Simulation summary

Crystal & Method & Remark & Substitution energy referenced to solid α-Sn and solid Al [eV] & seg. energy (ref. like site at depth 5.4 Å, negative favors this site) [eV] \\
\hline
Sn_Al in Al$_{3}$Ti(110) (Al-terminated, top-plane site) & r²SCAN+rVV10 on rescaled rev-vdW-DF2 geometries & the same calculation in rev-vdW-DF2 missed its lab check on pure metals & -0.43 & -0.86 \\